the reaction SiCl4* → SiCl3* + Cl* on Ru/Si-terminated CsCl-type RuSi(110) precovered with 3.1 PF3 per nm² (0.97 nm² cell) was studied in RPBE//rev-vdW-DF2 (remark: DFT didn't follow the whole path; the clean surface's value is doubtful), where its transition-state energy relative to that on the clean surface, both referenced to the gas phase equals 0.87 eV. Within RPBE//rev-vdW-DF2, the reaction Rh(cod)(Cp)* → Rh(cyclo[CCHCHCHCH])(cod)* + H* on Rh(211) precovered with 11.2 H per nm² (1.78 nm² cell, cod: 1,5-cyclooctadiene) is found to have an apparent activation energy relative to the gas-phase reactant of 2.33 eV and a transition-state energy relative to that on the clean surface, both referenced to the gas phase of 1.67 eV.